{"formula": "Sr₂AgAuPd₂Si₄", "sg": "C222", "xc": "HSE", "Debye temperature from elastic constants [K]": 324.5}
{"formula": "Sc₂RhNi", "sg": "P4/mmm", "xc": "HSE", "Debye temperature from elastic constants [K]": 378.6}
{"formula": "Ba₂Mg₂P₂O", "sg": "I4/mmm", "xc": "GAM", "Debye temperature from elastic constants [K]": 307.0}
{"formula": "TaMo₂Pt", "sg": "Ama2", "xc": "GGA-PBEsol", "Debye temperature from elastic constants [K]": 350.5}
{"formula": "Hf₂Sn", "sg": "Cmmm", "xc": "HSEsol", "Debye temperature from elastic constants [K]": 262.0}
{"formula": "W₂IrPt", "sg": "P4/mmm", "xc": "DFT-LDA", "Debye temperature from elastic constants [K]": 418.9}
{"formula": "In₂GaAlSb₄", "sg": "Amm2", "xc": "DFT-LDA", "Debye temperature from elastic constants [K]": 231.9}
{"formula": "WRh", "sg": "P4/mmm", "xc": "GGA-PBEsol", "Debye temperature from elastic constants [K]": 437.9}
{"formula": "ZnSc₂HfO₆", "sg": "R3̄", "xc": "GGA-PBEsol", "Debye temperature from elastic constants [K]": 448.9}
{"formula": "KRbZrClI₃Br₂", "sg": "P1", "xc": "PET-OMat-S (machine-learned potential)", "Debye temperature from elastic constants [K]": 76.47}
{"formula": "Pd₅Sn", "sg": "C2", "xc": "GGA-PBEsol", "remark": "doubtful: it relaxed to a cell whose proportions differ from the given one's by over 8%", "Debye temperature from elastic constants [K]": 283.0}
{"formula": "ZrIr₂Ga", "sg": "I4/mmm", "xc": "GGA-PBEsol", "Debye temperature from elastic constants [K]": 315.4}
{"formula": "NbPd₂Al", "sg": "P4/mmm", "xc": "HSE", "Debye temperature from elastic constants [K]": 381.2}
{"formula": "BeAg₂SnS₄", "sg": "I4̄", "xc": "GGA-PBEsol", "Debye temperature from elastic constants [K]": 260.2}
{"formula": "YInGa₂N₄", "sg": "P3m1", "xc": "GGA-PBEsol", "Debye temperature from elastic constants [K]": 360.3}
{"formula": "TaRhNiLi", "sg": "I-4m2", "xc": "GGA-PBEsol", "Debye temperature from elastic constants [K]": 313.6}